Computed values

Formula & Space group & System & Theory & Remark & Result \\
\hline
Al4Ni3Fe & P4/mmm, no. 123 & +2.4% biaxial strain in the (100) plane & SCAN+rVV10 & - & atomic volume 12 Å³/atom \\
AlInZnSeTe3 & P1, no. 1 & - & GGA-PBEsol & doubtful & ⟨ε∞⟩ 9.403; orientationally averaged refractive index in the long-wavelength limit 3.066 \\
Au2CuY & I4/mmm, no. 139 & - & r²SCAN & - & atomic volume 19 Å³/atom \\
Zn2Rh6CaSr3 & R3m, no. 160 & - & SG4 & - & theoretical band gap 0.0 eV \\
WMo2TaN4 & Amm2, no. 38 & - & GGA-PBEsol & - & N(E) within ~0.4 eV of EF 0.429 states/eV per atom; modulus of rigidity (Hill average) 191.1 GPa; modulus of elasticity (Hill average) 490.4 GPa; frequency of the highest optical mode at Γ in the computed cell 625.9 cm-1; mixing energy relative to Mo3WN4 and Ta3WN4 in the P-6m2 structure -5.684 meV atom⁻¹; Poisson's ratio (Voigt–Reuss–Hill average) 0.283 \\
LiNaK2Te2 & P-4m2, no. 115 & - & GGA-PBEsol & - & C33 29.96 GPa; C44 9.46 GPa; Poisson's ratio (Voigt–Reuss–Hill average) 0.275; longitudinal wave velocity of the polycrystalline aggregate 3.260 km/s; polycrystalline shear wave velocity 1.815 km/s; θD from elastic constants 190.3 K \\
LuMoN3 & Cmcm & - & r²SCAN & - & formation energy -1.1 eV/atom \\
ZnAu2Sr & R-3m, no. 166 & - & GGA-PBEsol & - & electrical resistivity at 300 K 12 uOhm cm \\
α′-Ag3In & Pm-3m & +1.8% shear strain between [110] and [001] & DFT-LDA & - & min. optical phonon freq. at Γ (imag. as negative) 99.38 cm-1 \\
Al6N5P & P31m & -1.2% biaxial strain in the (0001) plane & r²SCAN & - & lattice strain perpendicular to the (0001) planes 0.644 % \\
In2TeSe & Cm, no. 8 & - & HSE06+D3 & - & lattice constant a 11.64 Å; cell length b 4.222 Å; unit-cell parameter c 5.398 Å; mass per unit volume 5.757 g/cc; mean nearest-neighbor separation 2.724 Å; ∠(a, c) of the conventional cell 108.4 deg \\
RhBa4AsBr2 & P2/m, no. 10 & - & r²SCAN & - & formation energy -1.6 eV/atom \\